Computed values

With r2SCAN+rVV10, we obtain for Ni_Co⁰ in CoNi3Cu4 (P4mm) (32-atom simulation cell, with respect to the elemental phases) (remark: doubtful: it includes the strain energy of another functional's geometry) a formation energy of -0.05 eV.
With r2SCAN, we obtain for Sb_Sc⁰ (5-fold site) in Sc3ZrSb2 (P-4m2) (24-atom simulation cell, with respect to the elemental phases) a formation energy of 2.58 eV.
With TM, we obtain for a neutral O interstitial in Pd5Au2Sb (C2/m) (32-atom cell, from the pure elements) (remark: doubtful: it includes the strain energy of another functional's geometry) a formation energy of 0.59 eV.
With PBEsol, we obtain for Va_As⁰ (site 2 of 3) in La2RuPt3As4 (P-4m2) (30-atom simulation cell, with respect to the elemental phases) a formation energy of 1.03 eV.